At the HSE06 on r2SCAN geometries level, an In atom (bonded to 4 O; 2.66 Å from the defect) at interstitial H (charge +1; as a hydroxyl; nearest metals Zn at 2.4 Å, Zn at 2.5 Å, In at 2.7 Å, Ga at 2.7 Å and Zn at 2.8 Å) in a-InGaZnO4 cooled at a rate of 3 × 10¹² K/s (remark: such values missed their lab check, which had only other elements; a learned potential made the glass; includes a lasting rearrangement of the glass) shows a C_Q(¹¹⁵In) of -314 MHz.
According to ωB97M-V//ωB97X-D3(BJ), gaseous RhCp(CO)(OH2) (name: aqua(carbonyl)(cyclopentadienyl)rhodium) (remark: not checked against measurements; spin-contaminated; lacks the spin-orbit correction) has a negative-ion vertical detachment energy (ion made up of loosely held fragments) of 2.21 eV.
At the PBEsol level, an As interstitial (As(i)) in bixbyite diindium trioxide (No. 206) (charge +3) shows a d_As–O (3 nearest O) of 1.84 Å and an interatomic distance r between As and its 4th–6th closest O atoms of 2.66 Å.
At the r2SCAN-D4//ωB97X-D3(BJ) level, the gas-phase dissociative ionization e⁻ + RhCp(C2H4)2 → RhCp(C2H4)⁺ + C2H4 + 2 e⁻ (remark: not checked against measurements) shows a 0 K thermochemical threshold energy of 8.40 eV.
At the r2SCAN+rVV10 level, C2H4 adsorbed on Ir(111), with a quarter layer of O in fcc hollows (2×2) (coverage 0.98 per nm², intact) shows a d_min(C_ads-Ir_surf) of 2.19 Å, a largest change in carbon-carbon bond length on adsorption of 0.075 Å and a largest change in carbon-hydrogen bond length on adsorption of -0.001 Å.
According to one-shot HSE06 on r2SCAN+rVV10 orbitals and geometries, a freestanding (111)-oriented HfO2 thin film 5 cation layers thick, cut from the ferroelectric orthorhombic Pca2_1 phase (polar axis c, with 1 × (O replaced by N on the positive face and O replaced by F on the negative face) per 45 Å² cell) (remark: this method missed its lab check; the k-mesh can miss a band edge) has a bulk-referenced IP on the positive side of the polarization of 7.64 eV and an E_vac − E_VBM(bulk) at the negative polar surface of 8.02 eV.
According to r2SCAN+rVV10, a surface W atom (bonded to 10 W, and to 2 C and N of the adsorbate; level with the adsorbate-free surface's top heavy atom) beside intact adsorbed imidazole on clean (110) surface of tungsten (coverage 0.88 per nm²) has a lower end of the W–W bond-length range of 2.67 Å, a length of the longest tungsten–tungsten bond of 3.37 Å, a shortest W(surface)–C(adsorbate) bond length of 2.15 Å, a length of the longest tungsten–carbon bond to the adsorbed species of 2.26 Å and a tungsten–nitrogen bond distance to the adsorbate of 2.27 Å.
At the RPBE//r2SCAN+rVV10 level, the reaction H* + H* → H2(g) (recombinative desorption) at two top atoms that surface each other across a trough (Ga-H and As-H) on otherwise unpassivated GaAs(110) surface (1.35 nm² cell) (remark: r2SCAN+rVV10 missed its lab check on barriers) shows an E_act of 0.56 eV and a reverse activation barrier measured from the adsorbed final state of 1.00 eV.
According to ωB97M-V//ωB97X-D3(BJ), the gas-phase dissociation AlCl(NHtBu) → Al(NHtBu) + Cl (remark: not checked against measurements) has a bond dissociation energy (BDE) at 0 K of 3.21 eV.
According to PBEsol, polar orthorhombic (Pca21) Hf0.5Zr0.5O2 with Er on 12.5% of the cation sites and compensating vacancies on 3.12% of the O sites (stress-free, one quasi-random Hf14Zr14Er4O62 cell, single domain, axis 1 the long one and 3 along the polarization as counted from fluorite) (remark: not checked against measurements) has a piezoelectric coefficient e31 of 0.21 C/m², a piezoelectric coefficient e32 of -1.01 C/m², a piezoelectric coefficient e15 of 0.24 C/m² and a piezoelectric coefficient e24 of 0.78 C/m².
According to r2SCAN ΔSCF, an O atom (neighbours Ga at 1.87 Å (which has 4 O), Ga at 1.91 Å (4 O), Ga at 1.93 Å (5 O); 2.3 Å from the defect) at an O vacancy (charge +2; the missing O was bonded to 3 Ga; nearest metals Ga at 2.0 Å, Ga at 2.1 Å, Ga at 2.7 Å, Ga at 3.0 Å and Ga at 3.0 Å) in am-Ga2O3 (remark: not checked against measurements; a learned potential made the glass; without the cell's charged background, about 0.2 eV higher per unit of positive charge) has an O 1s core-level binding energy shift relative to the O average in the defect-free film of 0.71 eV.
According to PBE0-D3(BJ)//ωB97X-D3(BJ), the gas-phase dissociation Si(OMe)2(OiPr) → Si(OMe)(OiPr) + OCH3 (remark: not checked against measurements) has a bond dissociation energy (BDE) at 0 K of 2.77 eV.